{"compound": "Ti6P2N", "space_group": "C2/m, No. 12", "method": "DFT-r2SCAN", "ε2^inter(3 eV)": 13, "ε2^inter(5 eV)": 9.3}
{"compound": "Ni2FeS4", "space_group": "Fd-3m", "method": "DFT-r2SCAN", "ε2^inter(0.5 eV)": 25, "ε2^inter(0.75 eV)": 12, "ε2^inter(1 eV)": 14, "ε2^inter(1.25 eV)": 7.8, "ε2^inter(1.5 eV)": 16, "ε2^inter(2 eV)": 18}
{"compound": "half-Heusler UPtSn", "method": "DFT-r2SCAN", "bare intraband plasma frequency ħω_p [eV]": 0.69, "lowest plasmon frequency [eV]": 14.55, "solar absorptivity of the opaque material [%]": 56, "luminous transmittance T_lum for a 10 nm thin film [%]": 31, "interband ε2 averaged over 800–2500 nm": 17}
{"compound": "FrP7", "space_group": "Pbcm", "method": "r2SCAN+rVV10", "zz component of the Fr electric-field-gradient tensor in its principal axis system [×10²¹ V/m²]": -15.1, "EFG asymmetry (Fr)": 0.58}
{"compound": "Eu2(C2O4)(HPO3)2·4H2O", "space_group": "P-1, No. 2", "method": "DFT-r2SCAN", "europium site moment [μB]": 5.95}
{"compound": "Pb2HgO2(SO4)", "space_group": "P-1, No. 2", "method": "r2SCAN+rVV10", "Pb 6s orbital occupancy per atom": 1.8, "VBM-referenced center of mass of the occupied Pb 6s partial DOS [eV]": -5.34, "Pb 6p orbital occupancy per atom": 1.0, "VBM-referenced center of mass of the occupied Pb 6p partial DOS [eV]": -3.09, "Hg 5d orbital occupancy per atom": 9.7, "VBM-referenced center of mass of the occupied Hg 5d partial DOS [eV]": -5.52}
{"compound": "SrAu9Al3", "space_group": "C2/m, No. 12", "method": "DFT-r2SCAN", "ε2^inter(3 eV)": 7.5, "ε2^inter(5 eV)": 5.1}
{"compound": "scheelite-type AgReO4", "method": "DFT-r2SCAN", "elastic modulus c11 [GPa]": 67.3, "elastic modulus c12 [GPa]": 31.8, "elastic modulus c13 [GPa]": 42.9, "elastic modulus c33 [GPa]": 68.3, "elastic modulus c44 [GPa]": 12.2, "elastic modulus c66 [GPa]": 12.8}